DFT results

Crystal  Symmetry  Functional  Result
Ir2CuZn8  Immm, orthorhombic  r²SCAN  principal component of the electric field gradient at the iridium site 12.4 ×10²¹ V/m²; ηQ(Ir) 0.98; magnitude of e²qQ/h at the Ir site 245 MHz; highest NQR transition frequency for Ir 141 MHz
SrAu2Sb  Cmcm, orthorhombic  r²SCAN  principal component of the electric field gradient at the gold site 11.9 ×10²¹ V/m²; ηQ(Au) 0.99